Calculated properties

compound & symmetry & case & functional & optical gap (first bright exciton, based on the HSE06 fundamental gap) [eV] \\
\hline
BaI$_2$ & R3m & gap: HSE06 & the Bethe-Salpeter equation (on r2SCAN's bands, from HSE06's gap) & 3.54 \\
β-LiAlH$_4$ & - & gap: HSE06 & the Bethe-Salpeter equation (on r2SCAN's bands, from HSE06's gap) & 4.81 \\
SrTiCl$_6$ & P1 & gap: HSE06 & the Bethe-Salpeter equation (on r2SCAN's bands, from HSE06's gap) & 2.21 \\
Mg2NF & I41/amd & gap: HSE06 & the Bethe-Salpeter equation (on r2SCAN's bands, from HSE06's gap) & 3.33 \\
Cs$_2$LiInF$_6$ & Fm$\bar{3}$m & gap: HSE06 & the Bethe-Salpeter equation (on r2SCAN's bands, from HSE06's gap) & 5.95 \\